Computed values

We ran r2SCAN meta-GGA on beta-NiZn (Pm-3m) (remark: doubtful: it includes the strain energy of another functional's geometry) and found that its E<sub>f</sub> is -0.24 eV/atom.
When Sn<sub>3</sub>Ge<sub>3</sub>Si<sub>6</sub>N<sub>16</sub> (P1) (-2.25% isotropic strain within the (010) plane) is calculated with r2SCAN meta-GGA, the electron band mass is 0.36 m₀.